Calculated properties

| Compound | Symmetry | Case | Theory | Result |
|---|---|---|---|---|
| hexagonal Lu1 Pt5 | P6/mmm | - | PET-OMat-S (machine-learned potential) | V/N 18.2 Å³/atom |
| tetragonal N8 Si5 Zr1 | I-4 | [100] axis strained uniaxially by +1.6% | PET-OMAD-S (machine-learned potential) | V/N 10.5 Å³/atom |
| hexagonal Hf2 N2 S1 | P6_3/mmc | - | revPBE | min. optical phonon freq. at Γ (imag. as negative) 44.86 cm^-1 |
| InBP2 | P-4m2 | - | DFT-LDA | C44 72.79 GPa; Poisson's ratio (Voigt–Reuss–Hill average) 0.266; estimated Vickers hardness (empirical correlation) 8.840 GPa; isotropic aggregate V_P 6.397 km s⁻¹; v_t (polycrystal) 3.613 km s⁻¹; elastic-constant Debye temperature T_D 462.0 K |
| trigonal C4 Ge4 Si5 Sn3 | P3m1 | P = 7.5 GPa | DFT (PBEsol) | near-Fermi-level density of states (DOS, window half-width ≈ 0.4 eV) 0.220 states/eV per atom |
| cubic Ga1 Pt2 Re1 | Fm-3m | keeping the Pt2MnGa lattice | WC | net spin moment 0.00 Bohr magnetons per atom |
| ZrSiO4 | P4/nbm | - | DFT (PBE) | calculated lowest direct band-gap energy E_dir 3.449 eV |
| trigonal Cd2 S1 Te1 | P3m1 | - | PET-OMAD-S (machine-learned potential) | min. optical phonon freq. at Γ (imag. as negative) 27.51 cm^-1 |